Computed values

HSE06 hybrid DFT gives a B atom occupying a Si lattice site (B_Si) in 4H-carborundum (4H polytype, charge 0, spin 1/2, on the hexagonal site of Si, about Cs symmetry, nucleus: C with 4 Si at 1.89 Å, 2.96 Å from the atom with the most spin, mean of 2 alike) a ¹³C Fermi contact term a of 12.7 MHz, a dipolar part of the ¹³C hyperfine interaction, (A∥ − A_iso)/2 of 5.42 MHz, a net unpaired spin inside the atomic Voronoi polyhedron of 0.048 electrons, a s-projected spin magnetization within the atom's PAW sphere of 0.003 electrons and a spin-up minus spin-down p occupation in the atom's PAW sphere of 0.029 electrons.